Simulation summary

ZrVSe4 [P4/mmm, tetragonal] by PET-OMat-S (machine-learned potential) => volume 22.1 Å³/atom
cubic perovskite CsSnBr3 by r²SCAN => volume 39.9 Å³/atom
BaTiAu4Al4 [P4mm, tetragonal] by GGA-PBE => volume 20.6 Å³/atom
ZrMo3N4 [P-3m1, trigonal], pressurized to 3 GPa by GGA-PBEsol => volume 10.2 Å³/atom